Simulation summary

crystal  case  functional  remark  segregation energy from the film's middle (negative if favorable) [eV per Sn]
a free-standing (001) film of 6 cation layers cut from monoclinic (P21/c) ZrO2  2×1 cell, bare, doped with 1 Sn for Zr per 54 Å² cell, dopants in the second cation layer  r2SCAN+rVV10  this method missed its lab check  -0.029